Calculated properties

| crystal | space group | case | functional | surface energy [J/m²] |
|---|---|---|---|---|
| Hf2N2S | P-3m1, #164 | (01-11) surface plane, N-terminated, with Hf beneath | DFT-r2SCAN | 1.1 |
| Sr2CoB2O6 | C2/m, #12 | (001) surface plane, Sr-terminated, with 2 O beneath | r2SCAN+U | 0.6 |
| YRhSi | Pnma | (100) surface, ending in half a plane of Y over Rh | DFT-r2SCAN | 1.8 |
| zircon-type dysprosium chromate | - | (101) surface plane, O-terminated, with CrO and O beneath | DFT-r2SCAN | 0.9 |
| CuCaP2O7 | P2_1/c, #14 | (001) surface plane, terminated by a half-occupied layer of O, with P, O, O, a half-occupied layer of O and Cu beneath | DFT-r2SCAN | 0.9 |
| Ta12O29 | C2/m, #12 | (20-1) surface plane, terminated by O (out of TaO), with Ta (out of TaO2), 2 O (out of TaO2), Ta (out of TaO) and 2 O beneath | DFT-r2SCAN | 0.9 |
| Co3Y | R-3m, #166 | (01-12) surface plane, terminated by 3 Co, with Y beneath | DFT-r2SCAN | 1.7 |
| CaGeN2 | I-42d, #122 | (101) surface plane, terminated by a half-occupied layer of N, with Ca beneath | DFT-r2SCAN | 1.6 |